{"formula": "CdI2-type VCl2", "sg": "P-3m1", "xc": "SCAN", "remark": "in its own antiferromagnetic order", "net spin moment [μB per atom]": 0.00}
{"formula": "Th7Rh3", "sg": "P63mc", "xc": "vdW-DF3-opt2", "net spin moment [μB per atom]": 0.00}